Computed values

Calculations on K3PmTm2O6 (space group C2/m, No. 12) with r2SCAN meta-GGA (remark: 4f levels left out) yield a calculated lowest direct bandgap of 4.52 eV.